First-principles data

Formula & Symmetry & Theory & Remark & Result \\
\hline
HfCo15Ga16 & Fm-3m & DFT-r2SCAN & - & largest atomic moment 1.20 μB; magnetisation 0.06 T; size of the spin polarisation at Fermi level 8 % \\
triclinic Mn3V3O8 & P1, triclinic & DFT-r2SCAN & the magnetic order is undecided & largest atomic moment 4.06 μB; magnetisation 0.00 T \\